We ran DFT-HSE06 on HfO4Sr2 [Pbam] (+3% biaxial strain in the (001) plane, other dimensions held) and found that its mean distance to the nearest neighbour is 2.235 Å, its shortest distance from O to its first shell of neighbours is 2.088 Å and its longest distance from O to its first shell of neighbours is 2.174 Å.